Calculated properties

When Ca3AsBr3 (space group Pm-3m) is calculated with HSE06 with spin-orbit coupling where it matters, averaged at 300 K, over all directions, the avg. mh* at the HSE06 level is 0.53 m_0.